Simulation summary

Q: What does DD-PBE0 on HSE06 geometries give for Ir on Ga's site in beta-Ga2O3 in C2/m (charge +1, spin 1/2, on the Ga site with 6 O at a mean 2.00 Å, about Cs symmetry, nucleus: Ir with 6 O at 1.95 to 2.04 Å, part of the defect and with the most spin) (remark: transition-metal guests' couplings missed their lab check; the orbital term is left out, and may be large; the isotropic part lacks core polarization)?
A: The anisotropic ¹⁹³Ir hyperfine constant b (A∥ = a + 2b) is -21.8 MHz.

Task: estimate the r²SCAN on HSE06 geometries result for Ir substituting for Si in α-quartz silicon(IV) oxide in P3221 (charge -1, spin 1, about C2 symmetry, nucleus: Ir with 4 O at 1.94 to 1.95 Å, part of the defect and with the most spin) (remark: transition-metal guests' couplings missed their lab check; the orbital term is left out, and may be large; the isotropic part lacks core polarization; in a test radical the isotropic part was over 25% off the all-electron value).
Answer: anisotropic ¹⁹³Ir hyperfine constant b (A∥ = a + 2b) 6.24 MHz

Task: estimate the DD-PBE0 on HSE06 geometries result for Ir substituting for Zn in wurtzite zinc monoxide in P63mc (charge +2, spin 1/2, about Cs symmetry, nucleus: Ir with 5 O at 1.92 to 2.07 Å, part of the defect and with the most spin) (remark: transition-metal guests' couplings missed their lab check; sensitive to the k-mesh; rough, as it's sensitive to the k-mesh; the orbital term is left out, and may be large; the isotropic part lacks core polarization).
Answer: anisotropic ¹⁹³Ir hyperfine constant b (A∥ = a + 2b) -23.0 MHz